First-principles data

Task: estimate the r²SCAN+rVV10 result for SiNF (Pmn21) (T = 600 K).
Answer: lattice thermal conductivity (k_L) 15 W/m-K, lattice contribution to thermal conductivity in the isotopically pure limit 16 W/m-K, lattice thermal conductivity including grain-boundary scattering (100 nm grains) 13 W/m-K, lattice contribution to the thermal diffusivity 4.9 mm²/s, isochoric volumetric heat capacity 3.12 MJ/(m³ K) and anharmonic phonon linewidth as a percentage of phonon frequency (weighted by heat capacity) 1.9

Task: estimate the r²SCAN+rVV10 result for BaSr4Te5 (I4/mmm) (at 600 K).
Answer: lattice thermal conductivity (k_L) 3.2 W/m-K, lattice contribution to thermal conductivity in the isotopically pure limit 3.2 W/m-K, lattice thermal conductivity including grain-boundary scattering (100 nm grains) 2.5 W/m-K, lattice contribution to the thermal diffusivity 3.0 mm²/s, isochoric volumetric heat capacity 1.07 MJ/(m³ K) and anharmonic phonon linewidth as a percentage of phonon frequency (weighted by heat capacity) 2.6

Task: estimate the r²SCAN result for CuGaRhO4 (P4122) (T = 600 K).
Answer: lattice thermal conductivity (k_L) 2.6 W/m-K, lattice contribution to thermal conductivity in the isotopically pure limit 2.6 W/m-K, lattice thermal conductivity including grain-boundary scattering (100 nm grains) 2.0 W/m-K, lattice contribution to the thermal diffusivity 0.72 mm²/s, isochoric volumetric heat capacity 3.65 MJ/(m³ K) and anharmonic phonon linewidth as a percentage of phonon frequency (weighted by heat capacity) 5.8

Task: estimate the r²SCAN result for wurtzite-derived Zn3WN4 (T = 600 K).
Answer: lattice thermal conductivity (k_L) 16 W/m-K, lattice contribution to thermal conductivity in the isotopically pure limit 17 W/m-K, lattice thermal conductivity including grain-boundary scattering (100 nm grains) 8.7 W/m-K, lattice contribution to the thermal diffusivity 5.2 mm²/s, isochoric volumetric heat capacity 3.12 MJ/(m³ K) and anharmonic phonon linewidth as a percentage of phonon frequency (weighted by heat capacity) 1.5